{"compound": "hexagonal Al₂Zr₆P", "space_group": "#189", "system": "neutral point defect V_Zr (11-fold site), 27-atom cell, from the pure elements", "method": "r²SCAN+D3(BJ)", "energy of formation [eV]": 3.39}
{"compound": "tetragonal RhMo₄V₅", "space_group": "#123", "system": "(110)-oriented surface, 6.4 Å film", "method": "DFT (PBEsol)", "remark": "doubtful", "density of states N(E) averaged over approximately EF ± 0.2 eV [states/eV per atom]": 1.273}
{"compound": "tetragonal Cs₂AsF₅", "space_group": "#107", "method": "SevenNet-0+D3(BJ) (machine-learned potential)", "single-crystal elastic constant C44 [GPa]": 5.19, "Poisson's ratio νH in the Hill approximation": 0.326, "longitudinal sound velocity vl (polycrystalline) [km/s]": 2.411, "transverse wave speed cT in a polycrystalline solid [km/s]": 1.224, "θD from the mean sound velocity [K]": 142.5}
{"compound": "polar orthorhombic ZrO₂", "system": "point defect Pt_Zr, 1 in 16", "method": "HSE06 hybrid DFT", "substitution energy E_sub [eV]": 9.99}
{"compound": "Pt₂Er Laves phase", "system": "point defect Ta_Er, 1 in 8", "method": "DFT (PBEsol)", "remark": "not the ground state", "density of states N(E) averaged over approximately EF ± 0.4 eV [states/eV per atom]": 1.984, "DOS spin polarization near EF [%]": -66.69, "total magnetization of the cell [Bohr magnetons]": 18.02, "largest atomic spin magnetic moment [Bohr magnetons]": 2.540}
{"compound": "monoclinic Ti₂Hf₂N₃", "space_group": "#12", "method": "DFT (PBEsol)", "density of states N(E) averaged over approximately EF ± 0.2 eV [states/eV per atom]": 0.436, "G_Hill [GPa]": 135.7, "Young's modulus (Voigt–Reuss–Hill average) [GPa]": 340.1, "Poisson's ratio νH in the Hill approximation": 0.253, "longitudinal sound velocity vl (polycrystalline) [km/s]": 6.431, "transverse wave speed cT in a polycrystalline solid [km/s]": 3.696}
{"compound": "tetragonal WO₃", "space_group": "#130", "system": "point defect Al_W, 1 in 8", "method": "r²SCAN+rVV10", "total magnetization of the cell [Bohr magnetons]": 3, "largest atomic spin magnetic moment [Bohr magnetons]": 1.187}
{"compound": "tetragonal Ga₄CoSc₅", "space_group": "#123", "system": "(110)-oriented surface, 6.8 Å film", "method": "r2SCAN meta-GGA", "remark": "doubtful", "magnetic moment [μ_B/atom]": 0.03}
{"compound": "triclinic In₂PSb", "space_group": "#2", "system": "neutral point defect V_P (5-fold site), 36-atom cell, from the pure elements", "method": "r2SCAN meta-GGA", "energy of formation [eV]": 1.01}
{"compound": "TiPd2", "space_group": "I4/mmm", "system": "(001) surface, 12.9 Å film", "method": "r²SCAN+SOC", "work function [eV]": 4.61}
{"compound": "RhGaSe3", "system": "sheet", "method": "DFT-LDA", "electron affinity [eV]": 5.00}
{"compound": "Ti3CrAl2C2", "space_group": "P3m1", "system": "Zr substituting for Ti (site 3 of 3), 1 in 12", "method": "SCAN+rVV10", "density of states N(E) averaged over approximately EF ± 0.4 eV [states/eV per atom]": 0.465}
{"compound": "cubic CoRuSc₂", "space_group": "#225", "system": "(110)-oriented surface, 4.4 Å film", "method": "HSE06 hybrid DFT", "work function [eV]": 3.35}
{"compound": "tetragonal Ag₅Au", "space_group": "#123", "method": "r²SCAN+SOC", "density of states N(E) averaged over approximately EF ± 0.2 eV [states/eV per atom]": 0.247}
{"compound": "trigonal Cd₂RaAs₂", "space_group": "#164", "method": "LAK", "calculated band gap [eV]": 0.84}
{"compound": "rhombohedral Mo₂W₂Si₆GeC₉", "space_group": "#160", "system": "middle pair", "method": "rev-vdW-DF2", "density of states N(E) averaged over approximately EF ± 0.4 eV [states/eV per atom]": 0.348}